At the LAK on r2SCAN geometries level, an O atom (bonded to 2 In and 1 Ga; 3.13 Å from the defect) at an O vacancy holding one H (charge -1; as H on metal; the missing O was bonded to 2 In and 1 Zn; nearest metals In at 1.9 Å, Zn at 2.2 Å, In at 2.2 Å, Ga at 3.3 Å and Ga at 3.6 Å) in glassy InGaZnO4 (remark: such values missed their lab check; a learned potential made the glass; it may ionize in a larger cell; metals trap two of the electrons, and in HSE06 such forms are almost never as stable as charge +1; includes a lasting rearrangement of the glass) shows a ¹⁷O quadrupole coupling constant (C_Q) of 4.11 MHz.